{"formula": "In₂Sc₅Si₂", "sg": "Cmce", "xc": "r2SCAN", "hyperbolic bandwidth [eV]": 0.00, "average imaginary part of the interband relative permittivity (800–2500 nm)": 32}
{"formula": "Rh₆MoTi", "sg": "P4/mmm", "xc": "r2SCAN", "atomic volume [Å^3/atom]": 14.0}
{"formula": "W₂RuTe₄", "sg": "P1", "xc": "r²SCAN+rVV10", "mean Bader charge on ruthenium atoms [e]": -0.12, "mean Bader charge on tungsten atoms [e]": 0.71, "mean Bader charge on tellurium atoms [e]": -0.33}
{"formula": "RbCoPu2S4", "sg": "Cmcm", "xc": "r2SCAN", "rubidium 4p occupation number per atom": 6.0, "occupied Rb 4p band centre relative to EF [eV]": -11.63, "cobalt 3d occupation number per atom": 7.7, "occupied Co 3d band centre relative to EF [eV]": -2.29, "plutonium 6d occupation number per atom": 2.1, "plutonium 5f occupation number per atom": 5.4}